According to DFT-r2SCAN, BaMgZnAl₂ (Imm2) has a volume-normalised absorption cross-section of a small spherical particle in water over 400–700 nm of 15 μm²/μm³ and a volume-normalised absorption cross-section of a small spherical particle in water over 700–1350 nm of 6.0 μm²/μm³.